{"formula": "alpha-Al2O3", "sg": "R-3c, No. 167", "case": "Zr on the Al site neighboring Zr on the Al site, charge 0, atom: Zr with 6 O at 2.07 to 2.17 Å and 1 Zr at 2.61 Å, part of the defect", "xc": "HSE06 ΔSCF on r²SCAN geometries", "remark": "such values missed their lab check, which had only other elements; the ground state's spin is unsure; less sure, as charge may have moved towards the hole", "Zr 3d core-level shift with respect to Zr_Al in the +1 charge state [eV]": -3.53}